Task: estimate the r2SCAN result for Y6IrSn2 (space group P-62m).
Answer: magnetic moment at the Sn site -0.06 Bohr magnetons

Q: What does r2SCAN+rVV10 give for C$_{16}$H$_{13}$Br$_4$N (space group P$\bar{1}$)?
A: The carbon 2p occupation number per atom is 2.8, the occupied C 2p band centre relative to the VBM is -5.29 eV, the hydrogen 1s occupation number per atom is 0.7, the occupied H 1s band centre relative to the VBM is -5.67 eV, the nitrogen 2p occupation number per atom is 3.2 and the occupied N 2p band centre relative to the VBM is -5.93 eV.